Calculated properties

Q: What does DFT-PBEsol give for Mg₂CdHg₂Te₅ (R3m) (remark: without LO-TO splitting)?
A: The top optical phonon is 264 cm-1.

Task: estimate the DFT-r2SCAN result for RhSbSe (P2₁3) (remark: without LO-TO splitting).
Answer: top optical phonon 243 cm-1

Task: estimate the optPBE-vdW result for IrSF (P3m1) (remark: without LO-TO splitting).
Answer: top optical phonon 452 cm-1

Task: estimate the DFT-PBEsol result for AcScTeO₆ (P312) (remark: without LO-TO splitting).
Answer: top optical phonon 674 cm-1

Q: What does HISS give for Mg₂AgGaTe₄ (I4̄2m) (+1.5% [001] uniaxial strain) (remark: without LO-TO splitting)?
A: The top optical phonon is 265 cm-1.

Q: What does r²SCAN+D3(BJ) give for Cs₂TaOCl₅ (I4mm) (remark: without LO-TO splitting)?
A: The top optical phonon is 921 cm-1.

Task: estimate the DFT (LDA) result for C3S2 (Cmce) (at 1 GPa) (remark: without LO-TO splitting).
Answer: top optical phonon 2193 cm-1

Task: estimate the SevenNet-0 (machine-learned potential) result for CsCdBi (P4/nmm) (sheared by +3.6% between the [100] and [001] axes) (remark: without LO-TO splitting).
Answer: top optical phonon 100 cm-1

Task: estimate the DFT-PBEsol result for MoVN₂ (P6̄) (remark: without LO-TO splitting).
Answer: top optical phonon 654 cm-1

Task: estimate the DFT-HSE06 result for Ca₃Zn (Pm3̄m) (remark: without LO-TO splitting).
Answer: top optical phonon 213 cm-1

Q: What does DFT-r2SCAN give for V₂B₃ (Cmcm) (+1% [100] uniaxial strain) (remark: without LO-TO splitting)?
A: The top optical phonon is 936 cm-1.

Q: What does PET-OMAD-S+D3(BJ) (machine-learned potential) give for SnGeSe4 (C2/m) (+1.5% biaxial strain in the (100) plane) (remark: doubtful: it relaxed to a cell whose proportions differ from the given one's by over 8%; without LO-TO splitting)?
A: The top optical phonon is 242 cm-1.

Q: What does DFT-PBEsol give for In₂GaAlSb₃As (P1) (remark: without LO-TO splitting)?
A: The top optical phonon is 325 cm-1.

Q: What does DFT-PBEsol give for In₅P₂Bi₃ (I4̄m2) (remark: without LO-TO splitting)?
A: The top optical phonon is 270 cm-1.

Task: estimate the PET-MAD-S 1.6 (machine-learned potential) result for AgInTe₂O₈ (C2/m) (remark: doubtful: it relaxed to a cell whose proportions differ from the given one's by over 8%; without LO-TO splitting).
Answer: top optical phonon 825 cm-1

Task: estimate the SevenNet-l3i5 (machine-learned potential) result for BaLa₂ZrO₆ (R3) (remark: without LO-TO splitting).
Answer: top optical phonon 569 cm-1

Q: What does DFT-r2SCAN give for Au₂Mg₃ (R3̄m) (remark: without LO-TO splitting)?
A: The top optical phonon is 254 cm-1.

Task: estimate the DFT-PBEsol result for MgB₂C₂ (I4/mcm) (remark: without LO-TO splitting).
Answer: top optical phonon 1390 cm-1

Task: estimate the DFT-HSE06 result for ZrNiCuAl (F-43m) (-0.75% biaxial strain in the (001) plane) (remark: without LO-TO splitting).
Answer: top optical phonon 282 cm-1

Task: estimate the DFT-PBEsol result for Cu2HgSiSeS2Te (Cm) (-1.5% uniaxial strain along [100]) (remark: without LO-TO splitting).
Answer: top optical phonon 444 cm-1

Task: estimate the SevenNet-l3i5 (machine-learned potential) result for Hg2OS (Cm) (on the lattice of Cd2OS) (remark: without LO-TO splitting).
Answer: top optical phonon 486 cm-1

Task: estimate the DFT-r2SCAN result for In₄P₃Sb (Pmm2) (at the lattice parameters of In₄As₃Sb) (remark: without LO-TO splitting).
Answer: top optical phonon 290 cm-1

Q: What does DFT-HSE06 give for SrAu₂Ga (C2/m) (at the lattice parameters of SrCu₂Ga) (remark: without LO-TO splitting)?
A: The top optical phonon is 217 cm-1.

Task: estimate the DFT-r2SCAN result for HfSnO₄ (C2/c) (+0.75% equibiaxial strain in (100)) (remark: without LO-TO splitting).
Answer: top optical phonon 728 cm-1